V12WSi3 (Pmmm, #47) by r²SCAN => reflectivity for light of wavelength 450 nm 59 %, reflectivity for light of wavelength 550 nm 59 %, reflectivity for light of wavelength 633 nm 62 %, reflectivity for light of wavelength 650 nm 62 %
RbK3Th2Te6 (C2/m) by r2SCAN+rVV10 => rubidium 4p occupation number per atom 6.0, mean energy of the filled rubidium 4p states measured from the valence band edge -10.38 eV, potassium 3p occupation number per atom 6.0, mean energy of the filled potassium 3p states measured from the valence band edge -13.70 eV, thorium 6d occupation number per atom 2.4, thorium 5f occupation number per atom 0.6
Sr3UN4 (P2/c) by r²SCAN => cell volume per atom 17.2 Å³/atom
CeOBr2 (P63/mmc, #194) by r2SCAN+rVV10 shifted to the HSE06 gap => n∞ 2.49, optical permittivity ε_opt 6.22, real part of the complex refractive index at 589 nm 3.53, static electronic birefringence 0.133, 589 nm birefringence 0.458, lowest photon energy with direct absorption coefficient α_dir ≥ 1 μm⁻¹ 2.05 eV
RbAu4Ga4 (I4/m, #87) by r²SCAN => reflectivity for light of wavelength 450 nm 63 %, reflectivity for light of wavelength 550 nm 65 %, reflectivity for light of wavelength 633 nm 59 %, reflectivity for light of wavelength 650 nm 59 %
NaCe(CO3)2 (Pmc21, #26) by r2SCAN+U => formation energy from the elements -2.39 eV atom⁻¹
AuGaS2 (R-3m) by r²SCAN => calculated min. direct gap 1.79 eV, calculated Eg^SOC 0.94 eV
K7NbAs4 (Pmn21) by r2SCAN+rVV10 => minimum niobium–arsenic bond distance d_min 2.48 Å, minimum potassium–arsenic bond distance d_min 3.14 Å, shortest K–K distance 3.23 Å